Simulation summary

Calculations on tetragonal WCu2In [P4/mmm] (lattice fixed to that of WIr2In) with HSE12s+SOC yield a D(E) averaged from about 0.2 eV below to about 0.2 eV above EF of 0.325 states/eV per atom and a mean carrier speed at the Fermi energy of 6.367 10⁵ m/s.